{"formula": "orthorhombic Co₂N", "sg": "Pnnm", "xc": "r²SCAN", "crystal density [g/cc]": 7.97, "ΔE vs. competing phases [meV/atom]": 197, "E_coh [eV/atom]": 4.56, "N(E_F) [per eV per atom]": 0.30, "observed": "density 7.66 g/cm³ (X-ray density)"}